Task: estimate the r²SCAN+D3(BJ) result for triclinic C$_{10}$H$_{14}$MgN$_4$O$_8$ in P$\bar{1}$, #2 (at 2 gigapascals) (remark: doubtful).
Answer: directional harmonic mean hole mass ⟨1/m$_h$*⟩⁻¹ 7.920 m_e

Task: estimate the r2SCAN result for Hf2Ir2Co2InGa in P-4m2 (-1% biaxial strain in the (001) plane).
Answer: unit-cell edge length a 4.528 angstrom, lattice parameter c 5.976 angstrom, density 14.15 g/cm3, avg. NN distance r$_{NN}$ 2.684 angstrom, shortest Ir–X distance (X in the first shell) 2.698 angstrom and d$_{max}$ from Ir to its first coordination shell 3.203 angstrom

Task: estimate the B3PW91 result for Ga5P3Se3 in Pmm2.
Answer: calculated bandgap energy 1.94 eV

Q: What does PBEsol give for hexagonal InCo$_2$ in P6$_3$/mmc, #194?
A: The average volume per atom is 13.4 Å³ per atom.

Task: estimate the HSE06 result for monoclinic Gd$_2$BaSe$_3$ in C2/m, #12 ((100)-plane biaxial strain: +1.6%, cell clamped out of plane).
Answer: density of electronic states g(E) within roughly 0.4 eV on either side of the Fermi level 0.353 states/eV per atom, largest local magnetic moment (spin contribution) 7.181 μ_B, energy difference ΔE with respect to the unstrained lattice 6.394 meV per atom and avg. in-plane stress (+ = tension) 2.216 GPa

Task: estimate the HSE06 result for La3NbO7 in Cmcm (remark: doubtful).
Answer: average electron effective mass 1.51 m_e

Q: What does MACE-MPA-0 (machine-learned potential) give for tetragonal Pd$_2$SrSi$_2$ in P4/nmm, #129?
A: The bulk modulus B$_0$ is 89 GPa.

Q: What does PET-OMat-S (machine-learned potential) give for CuAu-ordered GaCuS$_2$?
A: The formation energy from the elements is -0.58 eV/atom.

Task: estimate the HSE06@PBE result for trigonal Li$_{14}$P$_2$N$_6$O$_3$ in P$\bar{3}$, #147 (-2.4% equibiaxial strain in (0001)).
Answer: calculated E$_g$^dir 5.336 eV

Task: estimate the PBEsol result for monoclinic Zn$_3$Se$_2$S in Pm, #6.
Answer: average electron effective mass 0.12 m_e

Task: estimate the PET-OMAD-S (machine-learned potential) result for monoclinic Al$_3$In$_3$As$_4$P$_2$ in Cm, #8 (remark: without LO-TO splitting).
Answer: highest phonon wavenumber at q = 0 (without LO–TO splitting) 399 cm-1

Task: estimate the HSE06 result for hexagonal AgCaAs in P6$_3$mc, #186.
Answer: calculated bandgap energy 0.76 eV